Calculated properties

* ScCu4Ga [F-43m]: PBEsol B0 135 GPa
* SnPbBa2O6 [C2/m, monoclinic]: DD-PBE0 theoretical Eg^dir 1.487 eV
* Au5Ag [Cmmm], -1% uniaxial strain along [010]: EAM (force field) atomic volume 17 A^3/atom
* Al2IrRh [Fm-3m, cubic]: PBEsol+DMFT long-time d-shell moment in the paramagnet (maximum over sites) 0.058 μB, max. instantaneous d moment 1.129 μB, m*/m_band 1.058
* Au2HPS4 [P1], +3% biaxial strain in the (001) plane, other dimensions held: vdW-DF-cx theoretical band-gap energy 2.2 eV
* MnS [Cmc21, orthorhombic]: MN15-L theoretical band-gap energy 2.7 eV
* VTl3SeS3 [R3m, rhombohedral]: HSE06 direction-averaged hole mass mh (harmonic mean) 0.897 mₑ, ΔH_mix relative to Tl3VS4 (I-43m) and Tl3VSe4 (I-43m) -1.824 meV atom⁻¹
* NbZr3N4 [Pm-3m, cubic]: GAM atomic volume 12 A^3/atom
* Sn2Ru2LaSr [P4mm, tetragonal]: PBEsol atomic volume 25 A^3/atom
* C54 TiGe2 [Fddd, orthorhombic], uniaxial [001] strain of -1.5%, laterally clamped: HSE06 average DOS within approximately ±0.2 eV of the Fermi level 0.258 states/eV per atom, strain energy 3.562 meV atom⁻¹, uniaxial normal stress (compression negative) -5.295 GPa
* K2NaBr3 [I4/mmm, tetragonal]: r2SCAN theoretical band-gap energy 4.9 eV
* CrC2 [P6/mmm, hexagonal], same cell size and shape as CrB2: HSE06 average DOS within approximately ±0.2 eV of the Fermi level 0.323 states/eV per atom, spin polarisation near the Fermi level -0.05 %, max. atomic spin moment ms 3.086 μB
* Cu3Au-type Ni3Mn, -0.8% equibiaxial strain in (001): HSE12s average DOS within approximately ±0.2 eV of the Fermi level 0.316 states/eV per atom, spin polarisation near the Fermi level -40.31 %, max. atomic spin moment ms 4.221 μB, strain energy -29.07 meV atom⁻¹, mean in-plane stress (negative in compression) 5.048 GPa [experiment: unstrained Ni3Mn (Pm-3m): ordered moment = 3.15 μB (for Mn, atomically ordered alloy, approximate value)]
* GeTi3C3Sn [Amm2, orthorhombic]: PBEsol formation energy 0.3 eV per atom
* FeMn [P4/mmm, tetragonal]: LAK atomic volume 11 A^3/atom
* SrNaTeI [R3m, rhombohedral]: HSE06 theoretical band-gap energy 3.4 eV